Computed values

compound & space group & case & experiment & method & electron affinity [eV] \\
\hline
wurtzite gallium(III) arsenide & P6$_3$mc, hexagonal & (11$\bar{2}$0) slab, film 4.0 angstroms in thickness & GaAs (cubic, F-43m): electron affinity = 4.07 eV & PBEsol & 3.79 \\